Calculated properties

Within r²SCAN+U, EuMn7O12 (Im-3) is found to have a density of electronic states at ε_F of 0.36 per eV per atom.